Within r²SCAN+rVV10, an N atom (in C2H11AlHfN3; bonded to H, Al and Hf; donating an H bond to N) of the adsorbed product of the step Hf-N-H* + AlMe3 → Hf-N-AlMe2* + CH4 (earlier: HfCl4 binds at N-H and loses Cl as HCl, then NH3 replaces the grafted group's Cl with NH2, releasing HCl (three times)) on β-Si3N4 (0001) with surface densities of 6.0 nm⁻² for NH2 and 6.0 nm⁻² for NH (surface coverage 0.67 nm⁻²) (remark: the product may have lower forms) is found to have a bond length N-H of 1.01 Å, a bond length N-Al of 1.87 Å, a bond length N-Hf of 1.98 Å, a hydrogen-bond length from H to its acceptor (donated to N) of 2.14 Å and a height above the adsorbate-free surface's top heavy atom of 1.3 Å.